DFT results

* C₁₃H₂₂O in No. 4: r²SCAN+rVV10 m_h* along a 3.5 m_e, effective hole mass parallel to b 18 m_e